First-principles data

| Formula | Case | Method | Remark | Forward intrinsic coercive field (maximum-slope estimate from the switching path) [MV/cm] | Backward-switching intrinsic E_c, from the steepest gradient of the energy–polarization path [MV/cm] |
|---|---|---|---|---|---|
| Mg-Si co-doped wurtzite AlN with 8.33% Mg and 8.33% Si on the cation sites | 0% biaxially strained (0001) film, disorder represented by a single Al40Mg4Si4N48 SQS, concerted polarization flip through the flat-layered hexagonal structure | LDA | the same calculation in r2SCAN+rVV10 missed its lab check; real films switch at far lower fields | 36.6 | 36.8 |
| Mg-Sn co-doped wurtzite GaN with 4.17% Mg and 4.17% Sn on the cation sites | fully relaxed, one Ga44Mg2Sn2N48 SQS, uniform switching through the layered hexagonal (P6_3/mmc) structure | LDA | the same calculation in r2SCAN+rVV10 missed its lab check; real films switch at far lower fields | 38.9 | 38.6 |
| ferroelectric orthorhombic (Pca2_1) ZrO2 with 1.56% uncompensated oxygen vacancies (per O site) | (111) film, in-plane strain +2% (biaxial), Zr32O63 cell, uniform P → −P with polar and spacer layers swapped | PBEsol | the same calculation in r2SCAN+rVV10 missed its lab check; real films switch at far lower fields | 8.1 | 6.6 |
| Be-Ge co-doped wurtzite GaN with 25% Be and 25% Ge on the cation sites | fully relaxed, one Ga24Be12Ge12N48 SQS, uniform switching through the layered hexagonal (P6_3/mmc) structure | LDA | the same calculation in r2SCAN+rVV10 missed its lab check; real films switch at far lower fields | 39.3 | 39.6 |
| wurtzite ZnO with Be on 8.33% of the cation sites | (0001) film at +3% biaxial strain, one quasi-random Zn44Be4O48 cell, uniform polarization reversal through the layered hexagonal structure | LDA | the same calculation in r2SCAN+rVV10 missed its lab check; real films switch at far lower fields | 19.9 | 19.7 |
| Hf0.5Zr0.5O2 in space group Pca2₁ (No. 29) | film orientation (101), biaxial strain +2%, one Hf16Zr16O64 SQS, switching path: uniform, via tetragonal | LDA | the same calculation in r2SCAN+rVV10 missed its lab check; the tetragonal structure is distorted; real films switch at far lower fields | 10.9 | 10.9 |
| polar orthorhombic Hf0.5Zr0.5O2 doped with 6.25% La (cation-site basis) with both compensating (1.56%) and uncompensated (3.12%) vacancies on the O sites | 0 GPa, one Hf15Zr15La2O61 quasirandom supercell, spatially uniform +P to −P switching, cross-plane oxygen motion through Pbcm | PBEsol | the same calculation in r2SCAN+rVV10 missed its lab check; real films switch at far lower fields | 16.8 | 15.4 |
| wurtzite GaN with Ca on 16.7% of the cation sites and Nb on 8.33% of the cation sites | stress-free, one quasi-random Ga36Ca8Nb4N48 cell, uniform polarization reversal through the layered hexagonal structure | r²SCAN+rVV10 | this method missed its lab check; real films switch at far lower fields | 32.9 | 30.3 |
| wurtzite-phase Al0.75Sc0.25N in which arsenic occupies 8.33% of the anion positions | fully relaxed, one Al36Sc12N44As4 SQS, uniform switching through the layered hexagonal (P6_3/mmc) structure | PBEsol | the same calculation in r2SCAN+rVV10 missed its lab check; real films switch at far lower fields | 21.3 | 19.7 |
| polar orthorhombic (Pca21) ZrO2 with La on 6.25% of the cation sites and compensating vacancies on 1.56% of the O sites | (001) film at -1% biaxial strain, one quasi-random Zr30La2O63 cell, uniform polarization reversal with the polar and spacer layers swapping roles | r²SCAN+rVV10 | this method missed its lab check; real films switch at far lower fields | 8.8 | 2.1 |
| Ca-Si co-doped wurtzite Al0.67Sc0.33N with 8.33% Ca and 8.33% Si on the cation sites | fully relaxed, one Al24Sc16Si4Ca4N48 SQS, uniform switching through the layered hexagonal (P6_3/mmc) structure | LDA | the same calculation in r2SCAN+rVV10 missed its lab check; real films switch at far lower fields | 10.5 | 9.4 |
| Eu-substituted polar orthorhombic Hf0.5Zr0.5O2 with Eu on 6.25% of cation sites and 1.56% of the O sites vacant to compensate it | at zero stress, one Hf15Zr15Eu2O63 SQS realization, spatially uniform switching, roles of polar and spacer layers exchanged | r2SCAN | the same calculation in r2SCAN+rVV10 missed its lab check; real films switch at far lower fields | 10.6 | 7.4 |
| polar orthorhombic (Pca21) ZrO2 with Al on 6.25% of the cation sites and Ta on 6.25% of the cation sites | (001) film at -2% biaxial strain, one quasi-random Zr28Al2Ta2O64 cell, uniform polarization reversal with oxygen crossing the cation planes, through Pbcm | r2SCAN | the same calculation in r2SCAN+rVV10 missed its lab check; real films switch at far lower fields | 12.9 | 13.8 |
| wurtzite AlN with Mg on 25% of the cation sites and Hf on 25% of the cation sites, with the dopants confined to every second basal plane | stress-free, Al24Mg12Hf12N48 cell, uniform polarization reversal through the layered hexagonal structure | LDA | the same calculation in r2SCAN+rVV10 missed its lab check; real films switch at far lower fields | 7.0 | 7.1 |
| ZrO2 in space group Pca2₁ (No. 29) | -1% biaxially strained (011) film, homogeneous polarization reversal along the T-phase path | r²SCAN+rVV10 | this method missed its lab check; real films switch at far lower fields | 10.8 | 10.7 |
| HfO2 (polar orthorhombic, No. 29) doped with Al and Nb on 6.25% and 6.25% of the cation sites respectively | 0% biaxially strained (001) film, disorder represented by a single Hf28Al2Nb2O64 SQS, concerted polarization flip, polar and spacer layers exchanging roles | LDA | the same calculation in r2SCAN+rVV10 missed its lab check; real films switch at far lower fields | 25.2 | 23.2 |